transition-state theory on optB88-vdW//r2SCAN+rVV10 gives the reaction Co(C5H5)(CO)* + H2 → CoH(C5H5)(CO)* + H* (with that H on an atom that held the fragment) on amorphous Si3N4 with 4.3 NH2 and 4.3 NH per nm², carrying the product of CoCp(CO)2 → Co(C5H5)(CO)* + CO (1.16 nm² periodic slab, gas held at 10 Pa) (remark: not checked against measurements; a spin crossing wasn't calculated; from a constrained structure, not a true saddle; its edge-sharing tetrahedra may be unusually reactive; its electronic state is in doubt; one patch of a glass that a learned potential made; other bonds change too; the path runs on past a lower product; the precursor's own reaction is doubtful; the product can fall back, so it assumes a further step that takes 1 s; the slab has a lower form; with estimated vibrations) a log10 of the net turnover frequency in s⁻¹ at 150 °C, neglecting competing reactions of -13.4, a log10 of the net turnover frequency in s⁻¹ at 250 °C, neglecting competing reactions of -12.9, a log10 of the net turnover frequency in s⁻¹ at 350 °C, neglecting competing reactions of -12.5 and a log10 of the net turnover frequency in s⁻¹ at 450 °C, neglecting competing reactions of -12.3. transition-state theory on r2SCAN+rVV10 predicts that the reaction Ru(EtCp)2 → C14H17Ru* + H* (by C-H scission; Ru(EtCp)2 = bis(ethylcyclopentadienyl)ruthenium) at a full inhibitor layer of butanethiol (bound by BuSH → C4H9S* + ½ H2; 5.9 per nm²) on bare Cu(100) (1.01 nm² cell, gas at 10 Pa) (remark: not checked against measurements; a surface atom is drawn up, over an unknown barrier; crowded by its periodic images; from a constrained structure, not a true saddle; its electronic state is in doubt; the final products' energy is unknown; with estimated vibrations) has a log10 of the net turnover frequency in s⁻¹ at 150 °C, neglecting competing reactions of -47.8, a log10 of the net turnover frequency in s⁻¹ at 250 °C, neglecting competing reactions of -38.8 and a log10 of the net turnover frequency in s⁻¹ at 350 °C, neglecting competing reactions of -32.7. r2SCAN+rVV10 gives the reaction C3H7O* + H2 → iPrOH + H* at a full inhibitor layer of isopropanol (bound by iPrOH → C3H7O* + ½ H2; 3.8 per nm²) on bare Ru(0001) (1.57 nm² cell) (remark: this method missed its lab check on layers' densities and losses; a lower path may exist) a transition-state energy relative to the separated reactants of 0.22 eV. transition-state theory on rev-vdW-DF2//r2SCAN+rVV10 gives the reaction [C4H9S]* + MoCp2H2 → H* + [C4H9S]MoH(C5H5)2 (MoCp2H2 = bis(cyclopentadienyl)dihydridomolybdenum) at a full inhibitor layer of butanethiol (bound by BuSH → C4H9S* + ½ H2; 6.1 per nm²) on clean W(110) (1.48 nm² periodic slab, gas held at 10 Pa) (remark: not checked against measurements; from a constrained structure, not a true saddle; the final products' energy is unknown; with estimated vibrations) a log10 of the net turnover frequency in s⁻¹ at 150 °C, neglecting competing reactions of -74.1, a log10 of the net turnover frequency in s⁻¹ at 250 °C, neglecting competing reactions of -60.1 and a log10 of the net turnover frequency in s⁻¹ at 350 °C, neglecting competing reactions of -50.6. transition-state theory on r2SCAN+rVV10 gives the reaction O-H* + MoO2Cl2 → O-MoO2Cl* + HCl at a full inhibitor layer of octylphosphonic acid (bound by OctPO3H2 → OctPO3H2*; 4.5 per nm²), less one molecule per cell, on non-crystalline Al2O3 with 7.2 surface OH groups per square nanometer (1.11 nm² periodic slab, gas held at 10 Pa) (remark: not checked against measurements; from a constrained structure, not a true saddle; one patch of a glass that a learned potential made; the reference layer relaxed to a lower form; the slab has a lower form; the top may be a constrained point on the way into the layer; with estimated vibrations) a log10(ν / s⁻¹) of the reaction out of the adsorbed state at 400 °C of 13.0 and a log10(k/s⁻¹) from the adsorbed state at 400 °C of 4.5. transition-state theory on ωB97M-V//r2SCAN+rVV10 predicts that the reaction [C8H17O3P]H* + HfCp(NMe2)3 → [C8H17O3P]Hf(C5H5)(NMe2)2* + HNMe2 (HfCp(NMe2)3 = (cyclopentadienyl)tris(dimethylamido)hafnium) at a full inhibitor layer of octylphosphonic acid (bound by OctPO3H2 + OH* → PC8H17O3* + H* + H2O; 5.0 per nm²), less one molecule per cell, on non-crystalline HfO2 with 6.7 surface OH groups per square nanometer (1.19 nm² periodic slab, gas held at 10 Pa) (remark: not checked against measurements; from a constrained structure, not a true saddle; one patch of a glass that a learned potential made; the final products' energy is unknown; the reference layer relaxed to a lower form; with estimated vibrations) has a log10 of the net turnover frequency in s⁻¹ at 150 °C, neglecting competing reactions of -49.4, a log10 of the net turnover frequency in s⁻¹ at 250 °C, neglecting competing reactions of -41.3 and a log10 of the net turnover frequency in s⁻¹ at 350 °C, neglecting competing reactions of -35.8. optB88-vdW//r2SCAN+rVV10 gives bis(N,N'-diisopropylacetamidinato)cobalt adsorbed on bare TiN(100) surface (lateral cell area: 1.78 nm²) (remark: not checked against measurements; the adsorbed molecule has a nearly broken bond) a non-dissociative adsorption energy (negative if bound) of -3.27 eV. rev-vdW-DF2//r2SCAN+rVV10 gives the reaction O-[C3H9Si]* + NiCp2 → O-Ni(C5H5)* + [C3H9Si]C5H5 (NiCp2 = bis(cyclopentadienyl)nickel) at a full inhibitor layer of (dimethylamino)trimethylsilane (bound by SiMe3(NMe2) + H* → SiC3H9* + C2H7N; 2.8 per nm²), less one molecule per cell, on non-crystalline SiO2 with 4.1 surface OH groups per square nanometer (lateral cell area: 1.45 nm²) (remark: not checked against measurements; one patch of a glass that a learned potential made; the slab has a lower form) a reaction energy before product desorption, relative to the separated reactants of 1.86 eV. transition-state theory on HSE06-D3(BJ)//r2SCAN+rVV10 predicts that bis(ethylcyclopentadienyl)ruthenium adsorbed on a full inhibitor layer of 3-hexyne (bound by hexyne + H* → C6H11*; 2.8 per nm²), less one molecule per cell, on wurtzite CoO(0001) with 5.7 bridging OH per nm² (a model of native cobalt oxide) (lateral cell area: 1.40 nm²) (remark: not checked against measurements; with estimated vibrations) has an Arrhenius desorption activation energy of the intact molecule at 250 °C of 0.81 eV, a log10(k_des/s⁻¹) for molecular desorption at 150 °C of 8.6, a log10(k_des/s⁻¹) for molecular desorption at 250 °C of 10.5 and a log10(k_des/s⁻¹) for molecular desorption at 350 °C of 11.7. transition-state theory on rev-vdW-DF2//r2SCAN+rVV10 predicts that bis(ethylcyclopentadienyl)ruthenium adsorbed on a full inhibitor layer of ethanol (bound by EtOH + OH* → C2H5O* + H2O; 3.4 per nm²), less one molecule per cell, on amorphous MoO3 with 4.1 OH/nm² (model of the native oxide on Mo) (lateral cell area: 1.46 nm²) (remark: not checked against measurements; one patch of a glass that a learned potential made; the adsorbed precursor is ionized, so this holds only at about one per cell; with estimated vibrations) has an Arrhenius desorption activation energy of the intact molecule at 250 °C of 0.65 eV, a log10(k_des/s⁻¹) for molecular desorption at 150 °C of 10.5, a log10(k_des/s⁻¹) for molecular desorption at 250 °C of 12.0 and a log10(k_des/s⁻¹) for molecular desorption at 350 °C of 13.0. rev-vdW-DF2//r2SCAN+rVV10 gives the reaction Ru(cymene)(chd) → Ru(cymene)* + chd (Ru(cymene)(chd) = (1,3-cyclohexadiene)(p-cymene)ruthenium) on non-crystalline Ta2O5 with 4.7 surface OH groups per square nanometer (lateral cell area: 1.27 nm²) (remark: not checked against measurements; one patch of a glass that a learned potential made; the slab has a lower form) a reaction energy before product desorption, relative to the separated reactants of 1.13 eV, a reaction energy from the separated reactants to the separated products of 1.83 eV and a by-product desorption energy of 0.70 eV. transition-state theory on optB88-vdW//r2SCAN+rVV10 predicts that H2 adsorbed on a full inhibitor layer of butylphosphonic acid (bound by BuPO3H2 + H* → PC4H10O3* + H2; 5.1 per nm²) on dimerized Si(100)-(2×1) surface saturated with one H atom per dimer atom (lateral cell area: 1.18 nm²) (remark: r2SCAN+rVV10 missed its lab check on layers' densities and losses) has a log10(k_des/s⁻¹) for molecular desorption at 150 °C of 12.0, a log10(k_des/s⁻¹) for molecular desorption at 250 °C of 12.0, a log10(k_des/s⁻¹) for molecular desorption at 350 °C of 12.0 and a log10(k_des/s⁻¹) for molecular desorption at 450 °C of 12.0. transition-state theory on optB88-vdW//r2SCAN+rVV10 gives the reaction Ge-H* + MoCl5 → Ge-Cl* + MoHCl4 on 2×1 reconstruction of the Si0.5Ge0.5 (100) surface terminated with one hydrogen per dimerized atom (1.22 nm² periodic slab, gas held at 10 Pa) (remark: r2SCAN+rVV10 missed its lab check on sticking probabilities; one random arrangement of the alloy; with estimated vibrations) a log10(k/s⁻¹) from the adsorbed state at 250 °C of 6.2. optB88-vdW//r2SCAN+rVV10 gives the reaction C3H8N* + H2 → NMe3 + H* at a full inhibitor layer of trimethylamine (bound by NMe3 → C3H8N* + ½ H2; 3.3 per nm²) on clean Mo(110) (lateral cell area: 1.54 nm²) (remark: r2SCAN+rVV10 missed its lab check on layers' densities and losses) a reaction energy before product desorption, relative to the separated reactants of -0.68 eV, a reaction energy from the separated reactants to the separated products of 0.12 eV and a by-product desorption energy of 0.80 eV. transition-state theory on r2SCAN+rVV10 gives the reaction [C2H3O2]* + HfCl4 → Cl* + [C2H3O2]HfCl3* at a full inhibitor layer of acetic acid (bound by AcOH → C2H3O2* + ½ H2; 5.2 per nm²) on uncovered cubic TaN(100) in a distorted form (1.54 nm² periodic slab, gas held at 10 Pa) (remark: not checked against measurements; in the adsorbed product the ligand only bridges to the surface; the ideal slab's distortion is peculiar to this cell; with estimated vibrations) a base-10 logarithm of the reverse rate coefficient in s⁻¹ at 250 °C of -1.6.